Simulation summary

Vac_O^× (site 8 of 8) in NbWTi2O8 [Cm] (36-atom host supercell, chemical potentials taken from the elemental phases) was studied in GGA-PBE (remark: doubtful: it includes the strain energy of another functional's geometry), where its energy of formation equals 4.5 eV. Within PET-OMat-S+D3(BJ) (machine-learned potential), Vac_Cd^× (next to 1 Se and 3 Te) in Cd2SeTe [R3m] (28-atom host supercell, chemical potentials taken from the elemental phases) is found to have an energy of formation of 2.2 eV. Within GGA-PBE, Vac_Zn^× (next to 3 S and 1 Se) in Zn3SSeTe [P3m1] (24-atom host supercell, chemical potentials taken from the elemental phases) (remark: doubtful) is found to have an energy of formation of 2.6 eV. Se_i^× in Hf3S5Se [P3m1] (36-atom host supercell, chemical potentials taken from the elemental phases) was studied in SevenNet-0+D3(BJ) (machine-learned potential) (remark: doubtful: the cell, or its vacuum, may be too small for this result), where its energy of formation equals 1.7 eV. A neutral Al vacancy (4-fold site) in InGaAl2O6 [Cm] (30-atom cell, from the pure elements) was studied in MACE-MPA-0 (machine-learned potential), where its energy of formation equals 12.0 eV. Within optB88-vdW, Re_Si^× (6-fold site) in NbReSi [P31m] (27-atom host supercell, chemical potentials taken from the elemental phases) (remark: doubtful: it includes the strain energy of another functional's geometry) is found to have an energy of formation of 2.2 eV. Ge_C^× (site 2 of 2) in Si4C3Ge [I-42m] (32-atom host supercell, chemical potentials taken from the elemental phases) was studied in GGA-PBE, where its energy of formation equals 2.4 eV. Within MACE-MPA-0 (machine-learned potential), Tl_Te^× (next to 2 Na, 3 Sb and 1 Tl) in NaTlSb2Te4 [P-1] (32-atom host supercell, chemical potentials taken from the elemental phases) is found to have an energy of formation of 1.2 eV. A neutral Al-on-Rh antisite in IrRhAl2 [P4/mmm] (32-atom cell, from the pure elements) was studied in GGA-PBEsol, where its energy of formation equals 2.7 eV. Within MACE-MPA-0 (machine-learned potential), Vac_Fe^× in KFeSe2 [C2/c] (32-atom host supercell, chemical potentials taken from the elemental phases) (remark: doubtful: it relaxed to a cell whose proportions differ from the given one's by over 8%) is found to have an energy of formation of 1.3 eV. Within revPBE+D3(BJ), a neutral Te vacancy (next to 1 Bi and 2 Sb) in BiSb3Se3Te3 [Pm] (40-atom cell, from the pure elements) (remark: doubtful: it includes the strain energy of another functional's geometry) is found to have an energy of formation of 1.9 eV. Within GGA-PBEsol, In_i^× in In3GaAs2Sb2 [Pm] (32-atom host supercell, chemical potentials taken from the elemental phases) is found to have an energy of formation of 1.1 eV. Ni_Mg^× in MgCNi3 [Pm-3m] (35-atom host supercell, chemical potentials taken from the elemental phases) was studied in PET-OMat-S (machine-learned potential), where its energy of formation equals 1.8 eV. Vac_Te^× in Ga2S2Te [I41md] (40-atom host supercell, chemical potentials taken from the elemental phases) was studied in PBEsol+D3(BJ) (remark: doubtful: it includes the strain energy of another functional's geometry), where its energy of formation equals 2.4 eV. S_W^× (next to 6 S) in WSSe [P-6m2] (24-atom host supercell, chemical potentials taken from the elemental phases) was studied in DFT-LDA (remark: doubtful: it includes the strain energy of another functional's geometry), where its energy of formation equals 5.0 eV. Within GGA-PBEsol, Vac_O^× (site 4 of 4) in GeSi3O8 [C2] (24-atom host supercell, chemical potentials taken from the elemental phases) (remark: doubtful) is found to have an energy of formation of 5.1 eV. Vac_B^× (site 3 of 12) in GaB6As [C2] (32-atom host supercell, chemical potentials taken from the elemental phases) was studied in PBE+D3(BJ) (remark: doubtful: it includes the strain energy of another functional's geometry), where its energy of formation equals 2.1 eV. Vac_Se^× (site 2 of 3) in Ti2SSe3 [P3m1] (24-atom host supercell, chemical potentials taken from the elemental phases) was studied in PBE+D3(BJ), where its energy of formation equals 3.0 eV. A neutral Hf vacancy (site 1 of 2) in AlHf2VO8 [I-4] (24-atom cell, from the pure elements) was studied in vdW-DF-cx (remark: doubtful: it includes the strain energy of another functional's geometry), where its energy of formation equals 16.2 eV. Vac_Si^× (site 5 of 5) in SnSi5 [P-3m1] (36-atom supercell, Si-rich conditions) was studied in PET-MAD-S 1.6 (machine-learned potential), where its energy of formation equals 1.3 eV. Within r²SCAN+D3(BJ), Vac_Ba^× in Ba2TiSnO6 [Fm-3m] (30-atom host supercell, chemical potentials taken from the elemental phases) (remark: doubtful) is found to have an energy of formation of 10.3 eV. Vac_Zr^× in barium zirconate (BaZrO3) [I4/mcm] (30-atom host supercell, chemical potentials taken from the elemental phases) was studied in SevenNet-0+D3(BJ) (machine-learned potential), where its energy of formation equals 16.0 eV. H_i^× in SrAgAs [P63/mmc] (24-atom host supercell, chemical potentials taken from the elemental phases) was studied in GGA-PBEsol (remark: doubtful), where its energy of formation equals 0.6 eV. A neutral Ge-on-Si antisite in WGeSi [I4mm] (27-atom cell, from the pure elements) was studied in GGA-PBE (remark: doubtful: it includes the strain energy of another functional's geometry), where its energy of formation equals 0.8 eV. A neutral Ti interstitial in Ag2Ti3TeP6O24 [R3] (36-atom cell, from the pure elements) was studied in GGA-PBEsol, where its energy of formation equals 0.2 eV. Within GGA-PBE, Vac_O^× (next to 2 Si) in W2GeSiO8 [Pmmm] (36-atom host supercell, chemical potentials taken from the elemental phases) is found to have an energy of formation of 5.2 eV. Within GGA-PBE, a neutral S vacancy (site 2 of 2) in In2GaAlS6 [R3] (30-atom cell, from the pure elements) (remark: doubtful: it includes the strain energy of another functional's geometry) is found to have an energy of formation of 1.6 eV. Within DFT-LDA, a neutral Ta vacancy in TaNbTe4 [P-6m2] (24-atom cell, from the pure elements) (remark: doubtful: it includes the strain energy of another functional's geometry) is found to have an energy of formation of 2.1 eV. Within GGA-PBEsol, Vac_Ti^× (6-fold site) in Ti4BNS2 [P-3m1] (32-atom host supercell, chemical potentials taken from the elemental phases) is found to have an energy of formation of 5.6 eV. Within DFT-LDA, Vac_Cl^× (site 2 of 4) in potassium tetrachloroferrate(III) (KFeCl4) [P21/c] (24-atom host supercell, chemical potentials taken from the elemental phases) (remark: doubtful: it includes the strain energy of another functional's geometry) is found to have an energy of formation of 1.8 eV. Vac_Nb^× in TaNbW2 [P2/m] (32-atom host supercell, chemical potentials taken from the elemental phases) was studied in GGA-PBEsol, where its energy of formation equals 3.9 eV. A neutral Si-on-Ge antisite (next to 6 Co and 3 Ti) in Ti3Co3Ge2Si [P3] (27-atom cell, from the pure elements) was studied in PW91 (remark: doubtful: it includes the strain energy of another functional's geometry), where its energy of formation equals -0.7 eV.